Computed values

DFT-r2SCAN run on In3 Ir1 Pd2 Y3 [P-62m, hexagonal] finished: Ir–In nearest-neighbor distance = 2.77 Å, Pd–In nearest-neighbor distance = 2.85 Å, Y–Ir nearest-neighbor distance = 3.02 Å
DFT-r2SCAN run on Al2 Ge2 O8 Sr1 [C2/c, monoclinic] finished: Ge–O nearest-neighbor distance = 1.72 Å, Al–O nearest-neighbor distance = 1.73 Å, Sr–O nearest-neighbor distance = 2.44 Å
DFT-r2SCAN run on Ca2 In1 Pt2 [Immm, orthorhombic] finished: first-neighbor distance r(Pt–Pt) = 2.70 Å, Pt–In nearest-neighbor distance = 2.72 Å, Ca–Pt nearest-neighbor distance = 3.05 Å
r2SCAN+rVV10 run on C7H10N2O2 [P-1, triclinic] finished: H–N nearest-neighbor distance = 1.03 Å, C–H nearest-neighbor distance = 1.09 Å, C–O nearest-neighbor distance = 1.22 Å, C–N nearest-neighbor distance = 1.34 Å